Simulation summary

1. low-cristobalite SiO<sub>2</sub>(101) (single-silanol coverage: 4.9 nm⁻²), loss peak (mostly the bend of OH bonded to Hf and Si) in the infrared difference spectrum (after less before, reacting groups only, field normal to the surface, 20 cm-1 line width) of the step O-HfCl3* + H2 → O-HfHCl2* + HCl (earlier: HfCl4 binds at O-H and loses Cl as HCl), simulation cell of 1.6 nm²: r2SCAN+rVV10 (remark: not checked against measurements; the product may have lower forms) decrease in IR intensity per cell (single-line equivalent, matched by peak height) 120 km/mol
2. β-Si3N4(0001) with 6.0 NH2 and 6.0 NH per nm², loss peak (mostly the twist of NH2 bonded to two Si) in the infrared difference spectrum (after less before, reacting groups only, field normal to the surface, 20 cm-1 line width) of the step N-MoF5* + N2H4 → N-MoF4(NHNH2)* + HF (earlier: MoF6 binds at N-H and loses F as HF; one surface proton had also moved), 1.5 nm² cell: r2SCAN+rVV10 (remark: not checked against measurements; the product may have lower forms) decrease in IR intensity per cell (single-line equivalent, matched by peak height) 38 km/mol